Computed values

DFT (r2SCAN) predicts that substitutional V on the Nb site in amorphous Ni60Nb40 (avg. over sites) (remark: not checked against measurements; a learned potential made the glass; only 2 sites gave a value) has a substitutional defect formation energy (bulk V and bulk Nb reservoirs) of 0.24 eV.

r2SCAN+rVV10 on rescaled rev-vdW-DF2 geometries predicts that the TiSi(210) slab with one Ag atom substituted at the Ti site 0.4 Å below its Si/Ti-terminated surface (in the b < c < a setting) (remark: the same calculation in rev-vdW-DF2 missed its lab check on pure metals) has an E_sub (Ag replacing Ti, solid Ag and Ti as references) of 1.65 eV and a segregation energy ΔE_seg referenced to a like site 5.1 Å beneath the surface (negative values favour this site) of -1.90 eV.

BEEF-vdW on rescaled rev-vdW-DF2 geometries gives B-doped ferromagnetic Ni(111) (one Ni site substituted, 2.0 Å below the surface) (remark: the same calculation in rev-vdW-DF2 missed its lab check on pure metals) a formation energy of substitutional B on the Ni site relative to BH3(g) − 3/2 H2(g) and ferromagnetic Ni(s) of -0.20 eV and a segregation energy ΔE_seg referenced to a like site 4.0 Å beneath the surface (negative values favour this site) of -0.14 eV.

DFT (r2SCAN) gives substitutional P on the Ta site in amorphous Ni50Ta50 (avg. over sites) (remark: not checked against measurements; a learned potential made the glass; only 2 sites gave a value) a substitutional defect formation energy (bulk P and bulk Ta reservoirs) of -1.32 eV.